* SnCdK2S4 (I-4, #82), external pressure of 2 GPa: r²SCAN+D3(BJ)-ATM calculated lowest direct bandgap 2.347 eV